Task: estimate the RPBE//r2SCAN+rVV10 result for the reaction HCl(g) → HCl(surface, split or whole) on (10-10)-oriented β-Si3N4 with HCl adsorbed on its bare surface to an areal density of 4.5 nm⁻² (1.32 nm² supercell) (remark: not checked against measurements; a rebuilt layer, which a real surface needn't reach).
Answer: integral reaction energy at this coverage, averaged from zero coverage -3.17 eV and avg. reaction energy, initial coverage 3.0 nm⁻², final coverage as stated -2.24 eV